Computed values

Crystal; Symmetry; Case; Method; Remark; Result
(001) Nb₄SnSe₈ surface; F4̄3m; 15.8 Å thick film; r2SCAN+SOC; doubtful: it includes the strain energy of another functional's geometry; surface energy 0.20 J m-2
Zr₂Ir₃In₂; R3̄m; V(Ir)⁰ defect (11-fold site), 28-site supercell, all Δμ = 0 relative to the elemental phases; vdW-DF; doubtful: it includes the strain energy of another functional's geometry; energy of formation 1.83 eV
(110) PdAsO₄ surface; I4₁md; 9.2 Å thick film; r²SCAN; -; work function 7.35 eV
(010) IrCo₅Al₆ surface; Cmmm; 12.1 Å thick film; PET-OMat-S (machine-learned potential); -; surface energy 2.11 J m-2
(112̄0) FrCrSe₂ surface; R3m; 3.9 Å thick film; revTPSS; -; calculated energy band gap 0.00 eV
LaPdNiGe2; P4/nmm; (100) surface, 8.4 Å film; HSE; -; DOS within ~0.2 eV of E_F 0.268 states/eV per atom
SrZnC2N4; P21/m; O substituting for N (site 2 of 3), 1 in 16; HSE; -; "lattice parameter along the a axis 3.633 Å; length of lattice vector b 6.473 Å; unit-cell edge length c 10.06 Å; mean dopant–nearest-neighbour distance 1.256 Å; volume change per atom -0.224 %"
(101̄0) BaRh₂In surface; P6₃/mmc; 4.0 Å thick film; HISS; doubtful; DOS within ~0.2 eV of E_F 0.685 states/eV per atom
Nb₃B₄; C2/m; C(B) defect (3-fold site), 1 of 20 replaced; HSE; -; DOS within ~0.4 eV of E_F 0.262 states/eV per atom
Hf₂ZrN; Cmmm; C(N) defect, 1 of 9 replaced; HSE; -; DOS within ~0.4 eV of E_F 0.393 states/eV per atom
Ti₆IrPd; Pm3̄; V(Pd)⁰ defect, simulation box of 32 atoms; r²SCAN; -; "average outward displacement of the defect's nearest neighbors 0.046 Å; maximum displacement of a host atom from its unrelaxed position 0.050 Å"
W₂MoS₄Te₂; Cm; -; r2SCAN+D3(BJ); -; cell volume per atom 20.4 Å3/atom
Gd2S3; Pnma; (001) surface, 7.5 Å film; HSE; -; electron affinity χ 4.98 eV
Zr4S7Se; Cm; -; r2SCAN+D3(BJ); doubtful; electron effective mass m* 0.65 m_e
Ag₂Ga₂S₃O; C2; -; r²SCAN; doubtful; directionally averaged hole effective mass (harmonic mean) 1.289 m_e
PdNiIn3; P-3m1; (10-10) surface, 3.8 Å film; HSE; doubtful: it includes the strain energy of another functional's geometry; surface energy 1.23 J m-2
Zn3Al2Sn3N8; P-4; neutral Sn vacancy (site 2 of 2), 32-atom cell; r²SCAN; -; "average outward displacement of the defect's nearest neighbors 0.181 Å; maximum displacement of a host atom from its unrelaxed position 0.196 Å"
Y8CP3Se3; R-3m; neutral C interstitial, 30-atom cell; SCAN+rVV10; -; DOS within ~0.4 eV of E_F 0.392 states/eV per atom
MgZn₂HgSeTe₃; Pm; -; PBEsol+D3(BJ); -; electron effective mass m* 0.07 m_e
(001) Zr₅Te₄ surface; I4/m; 7.6 Å thick film; LDA; -; work function 3.57 eV
BaPd₂SnSb; P2₁/m; -; HSE; doubtful; DOS within ~0.2 eV of E_F 0.371 states/eV per atom
FeCo₄Ni₃; R3m; -; GGA-PBEsol; -; net magnetization 1.34 μB per atom
chalcopyrite ZnSnN₂; -; -; HSE; -; "lattice parameter along the a axis 4.749 Å; unit-cell edge length c 9.558 Å; volumetric mass density 6.536 g/cc; mean nearest-neighbour distance 2.060 Å; smallest interatomic separation 2.059 Å"
In₂Al₅Sb₇; I4̄m2; V(Al)⁰ defect (site 3 of 3), 28-site supercell, all Δμ = 0 relative to the elemental phases; MACE-MPA-0 (machine-learned potential); -; energy of formation 1.70 eV
Ta₂MoCo₅; Pmmm; -; r²SCAN; -; DOS within ~0.4 eV of E_F 0.934 states/eV per atom
AlSeAt; C2/m; Al(Se)⁰ defect, simulation box of 36 atoms; DD-PBE0; -; "net spin magnetic moment per cell 1 Bohr magnetons; maximum atom-resolved spin moment 0.117 Bohr magnetons"
Rh4Ni; Immm; -; MS0; -; DOS within ~0.2 eV of E_F 1.290 states/eV per atom
Cu₂Al₃; P3̄m1; Pb(Cu) defect, 1 of 12 replaced; BLYP; -; DOS within ~0.4 eV of E_F 0.294 states/eV per atom
NbAl₁₇; R3m; -; HSE; -; DOS within ~0.4 eV of E_F 0.314 states/eV per atom
(110) SrPtIn₄ surface; Cmcm; 4.4 Å thick film; r²SCAN; -; DOS within ~0.2 eV of E_F 0.644 states/eV per atom
SrMgZn; P31m; Mgᵢ⁰ defect, 27-site supercell, all Δμ = 0 relative to the elemental phases; GGA-PBEsol; -; energy of formation 1.48 eV
Ir₃CoSi₂; Pmc2₁; -; GGA-PBEsol; -; cell volume per atom 12.7 Å3/atom